Simulation summary

DD-PBE0 gives YTlSe2 [P63/mmc] (-1% biaxial strain in the (0001) plane) a calculated direct gap E_g,dir of 2.962 eV.
HISS predicts that LiPbCl3 [Pm] has a calculated direct gap E_g,dir of 5.340 eV.
Measurements on unstrained CdSe (hexagonal, P63mc) find a band gap of 1.8 eV. HSE06 gives cadmium selenide [Fm-3m] ((001) in-plane biaxial strain of -1%) (remark: doubtful) a calculated direct gap E_g,dir of 1.804 eV.
rMS-RPBEl predicts that Sr2SbSnP [P2_1/m] (in the unit cell of Sr2SbSnAs) has a calculated direct gap E_g,dir of 0.722 eV.
HSE12s gives SrBaAgBi [F-43m] (in the unit cell of SrCaAgBi) (remark: doubtful: the gap is so narrow that the bands may be crossed or inverted) a calculated direct gap E_g,dir of 0.614 eV.
LDA predicts that RbMg4P2Sb [P4/mmm] (in the unit cell of RbMg4P2As) has a calculated direct gap E_g,dir of 0.952 eV.
HSE06 gives CaCdSe2 [R-3m] a calculated direct gap E_g,dir of 2.624 eV.
Experimentally, unstrained Cu2ZnGeS4 (stannite, I-42m) has a band gap of 2.25 eV (300 K, direct). HSE06 predicts that stannite-type copper zinc germanium sulfide (uniaxial [001] strain of +2.4%) has a calculated direct gap E_g,dir of 1.702 eV, a strain energy E_s of 2.078 meV per atom and a σ (uniaxial, tension positive) of 1.500 GPa.